Within r2SCAN+U shifted to the HSE06 gap, LiCeSnBr6 (space group P-31c) is found to have a threshold energy for direct absorption of 1 per micrometer of 4.30 eV, a calculated absorption onset relative to the band gap of 0.76 eV, a threshold energy for direct absorption of 10 per micrometer of 4.98 eV, an α_dir(589 nm) of 0.00 per μm and an ideal solar cell efficiency for a 0.5 μm thick absorber with direct absorption only of 0.0 %. K4P2O7 (space group P63/mmc) was studied in r2SCAN shifted to the HSE06 gap, where its threshold energy for direct absorption of 1 per micrometer equals 6.97 eV, its calculated absorption onset relative to the band gap equals 1.54 eV, its threshold energy for direct absorption of 10 per micrometer equals 8.39 eV, its α_dir(589 nm) equals 0.00 per μm and its ideal solar cell efficiency for a 0.5 μm thick absorber with direct absorption only equals 0.0 %.